First-principles data

r²SCAN+rVV10 gives a Cl atom (bonded to W; one of 3 alike) of intact adsorbed WCl5 on α-cristobalite SiO2 (101) with silanol number αOH = 4.9 nm⁻² (single silanols) (at a coverage of 0.61/nm²) a bond length Cl-W of 2.29 Å and a height above the adsorbate-free surface's top heavy atom of 1.2 Å.